Simulation summary

compound & symmetry & system & method & remark & result \\
\hline
baddeleyite-type hafnium(IV) oxide & - & Be atom occupying a Hf lattice site (BeHf), net spin 1 μB at charge -1 and 0 μB at charge -2 & HSE06 & it has rearranged away from the named sites; one charge is never the lowest (negative U); the host also self-traps holes; from an extrapolated curve; such barriers missed their lab check, and real ones can be far lower & classical barrier for hole capture at charge state -2 (configuration-coordinate diagram) 0.01 eV; hole capture barrier from Marcus theory (initial charge state -2) 0.02 eV \\
monoclinic indium gallium zinc oxide (InGaZnO4) & P2/m, no. 10 & vacancy-Hf pair (VO–HfIn), with its cations ordered, on the In site with 6 O neighbours at a mean 2.19 Å and the O site with 3 In + 1 Zn neighbours at a mean 2.12 Å, net spin 1 μB at charge +2 and 0 μB at charge +1, in a metastable form at charge +2 & DD-r2SCAN & one charge is never the lowest (negative U); the pair isn't bound at some charges; one vibration describes it poorly; from an extrapolated curve; such barriers missed their lab check, and real ones can be far lower & E_b,n (classical, CC diagram, q = +2 before capture) 0.01 eV \\
4H-carborundum & P63mc, no. 186 & Au interstitial (Au(i)), net spin 0 μB at charge +1 and 1 μB at charge 0, in a metastable form at charge +1 & HISS & one charge is never the lowest (negative U); from an extrapolated curve; such barriers missed their lab check, and real ones can be far lower & E_b,n (classical, CC diagram, q = +1 before capture) 0.14 eV \\
gallium mononitride (GaN) & - & Mo interstitial (Mo(i)), net spin 0 μB at charge +4 and 1 μB at charge +3, in a metastable form at charge +3 & r2SCAN & a lower electronic state was found; from an extrapolated curve; such barriers missed their lab check, and real ones can be far lower & E_b,n (classical, CC diagram, q = +4 before capture) 0.33 eV \\
beta-trisilicon tetranitride & P63/m, no. 176 & N self-interstitial (N(i)), net spin 0 μB at charge -1 and 1 μB at charge -2, in a metastable form at charge -1 & DD-r2SCAN & one charge is never the lowest (negative U); such barriers missed their lab check, and real ones can be far lower & classical barrier for hole capture at charge state -2 (configuration-coordinate diagram) 2.42 eV \\
alpha-quartz silicon(IV) oxide & - & P atom occupying a Si lattice site (PSi), net spin 1 μB at charge 0 and 0 μB at charge -1, in a metastable form at charge 0 & HISS & one charge is never the lowest (negative U); one vibration describes it poorly; such barriers missed their lab check, and real ones can be far lower & E_b,n (classical, CC diagram, q = 0 before capture) 0.01 eV; Marcus-theory energy barrier to electron capture, initial charge 0 0.01 eV; hole capture barrier from Marcus theory (initial charge state -1) 0.69 eV \\
diamond cubic Si & Fd-3m & Ag on Si's site next to interstitial H, net spin 2 μB at charge 0 and 1 μB at charge -1 & DD-r2SCAN & the spin is unsure; from an extrapolated curve; such barriers missed their lab check, and real ones can be far lower & E_b,n (classical, CC diagram, q = 0 before capture) 0.19 eV; classical barrier for hole capture at charge state -1 (configuration-coordinate diagram) 0.93 eV \\
monoclinic zirconium(IV) oxide & - & Re atom occupying a Zr lattice site (ReZr), net spin 0 μB at charge +3 and 1 μB at charge +2 & DD-r2SCAN & the host also self-traps holes; such barriers missed their lab check, and real ones can be far lower & classical barrier for hole capture at charge state +2 (configuration-coordinate diagram) 0.21 eV; hole capture barrier from Marcus theory (initial charge state +2) 0.16 eV \\